Calculated properties

cesium gadolinium terbium telluride (Cs2GdTbTe4) (space group P-3m1) was studied in r²SCAN+rVV10 (remark: 4f levels left out), where its computed bandgap equals 1.6 eV.